Calculated properties

Ni5Sb2 (C2/m, #12), r2SCAN structure, axes b < c < a by DFT (r2SCAN) => mean Fermi velocity 3.78 ×10⁵ m/s
Mo3Te4 (R-3), r2SCAN structure by DFT (r2SCAN) => mean Fermi velocity 2.18 ×10⁵ m/s